First-principles data

* baddeleyite-type hafnium dioxide, tin–sulfur complex (Sn_Hf–S_O), charge 0, on the O site with 3 Hf at 2.04 to 2.14 Å, atom: Hf with 6 O at 2.04 to 2.28 Å and 1 S at 2.52 Å, 2.5 Å from the defect: r2SCAN Bader charge of Hf (ground state) 2.58 e, change in the Bader charge of Hf (from the perfect crystal) -0.07 e
* α-cristobalite SiO₂(101) surface with 4.9 single silanol groups per nm², band of the Si-O stretch of OH bonded to Si (mixed with the bend of OH bonded to Si; motion of the slab's own bonds; the lower in wavenumber of 2 such; 3 modes per cell) at the reacting site before the step Al-O-H* + HfCl4 → Al-O-HfCl3* + HCl (earlier: AlMe3 monomer binds at O-H and loses Me as CH4, then H2O replaces the grafted group's Me with OH, releasing CH4 (twice)), 1.6 nm² cell: rev-vdW-DF2 (remark: not checked against measurements) infrared intensity (per cell, field normal to the surface) 330 km/mol